First-principles data

* Bi2CoFeO6 (space group P4mm, tetragonal): r²SCAN+U largest atomic moment 3.70 μB, magnetisation 0.00 T, lead of parallel spins over the best other order -146 meV per magnetic atom
* HfWO4 (space group P21/c, monoclinic): r²SCAN largest atomic moment 0.90 μB, magnetisation 0.00 T, size of the spin polarisation at Fermi level 0.0 %, lead of parallel spins over the best other order -9 meV per magnetic atom
* LiCrSe2 (space group I41/amd): PBE largest atomic moment 2.89 μB, magnetisation 0.46 T, size of the spin polarisation at Fermi level 100 %, lead of parallel spins over the best other order 24 meV per magnetic atom
* Gd2PbGe2 (space group P4/mbm, tetragonal): r²SCAN largest atomic moment 7.16 μB, magnetisation 0.00 T, size of the spin polarisation at Fermi level 0.0 %, lead of parallel spins over the best other order -29 meV per magnetic atom
* NaMn2O4 (space group R3m, rhombohedral): PBE largest atomic moment 3.03 μB, magnetisation 0.28 T, size of the spin polarisation at Fermi level 100 %, lead of parallel spins over the best other order -14.9 meV per magnetic atom
* CoMoCl5 (space group P-1): r²SCAN+rVV10 largest atomic moment 2.42 μB, magnetisation 0.00 T
* HfCoH6 (space group C2/m): r²SCAN largest atomic moment 0.93 μB, magnetisation 0.00 T, lead of parallel spins over the best other order -24 meV per magnetic atom
* Rb2FeF6 (space group I4/mmm, tetragonal): r²SCAN largest atomic moment 3.13 μB, magnetisation 0.31 T
* Mn(BF4)F2 (space group P21, monoclinic): r²SCAN+U+rVV10 (remark: the magnetic order is undecided) largest atomic moment 3.27 μB, magnetisation 0.51 T, lead of parallel spins over the best other order 0.0 meV per magnetic atom
* FeBr2F (space group Immm, orthorhombic): r²SCAN+U+rVV10 largest atomic moment 3.82 μB, magnetisation 0.00 T, lead of parallel spins over the best other order -57 meV per magnetic atom
* Mo2MnB3 (space group Cmcm, orthorhombic): r²SCAN largest atomic moment 2.66 μB, magnetisation 0.49 T, size of the spin polarisation at Fermi level 14 %, lead of parallel spins over the best other order 6 meV per magnetic atom
* ThFe8Ga4 (space group I4/mmm, tetragonal): r²SCAN largest atomic moment 2.76 μB, magnetisation 1.23 T, size of the spin polarisation at Fermi level 6 %, lead of parallel spins over the best other order 190 meV per magnetic atom
* Rb3Mn2O4 (space group C2): r²SCAN+rVV10 largest atomic moment 3.57 μB, magnetisation 0.00 T, lead of parallel spins over the best other order -157 meV per magnetic atom
* CrV2F6 (space group P21/c): r²SCAN+U+rVV10 largest atomic moment 3.16 μB, magnetisation 0.00 T, lead of parallel spins over the best other order -1 meV per magnetic atom
* distorted infinite-layer CaFeO2: r²SCAN+U+rVV10 largest atomic moment 3.34 μB, magnetisation 0.00 T, lead of parallel spins over the best other order -98 meV per magnetic atom
* Na3MnCr3O8 (space group R-3m): r²SCAN+U largest atomic moment 2.71 μB, magnetisation 0.00 T, lead of parallel spins over the best other order -11 meV per magnetic atom